| compound | system | method | remark | isotropic hyperfine coupling to arsenic-75 [MHz] | ⁷⁵As anisotropic HFCC (A∥ − A_iso)/2 [MHz] |
|---|---|---|---|---|---|
| GaAs | complex of a missing Ga atom and As-site N, charge -1, spin 1, about Cs symmetry, nucleus: As with 4 Ga at 2.45 to 2.49 Å, 4.09 Å from the atom with the most spin, mean of 2 alike | PBEsol on HSE06 geometries | the isotropic part lacks core polarization; in a test radical the isotropic part was over 25% off the all-electron value | 11.6 | 6.75 |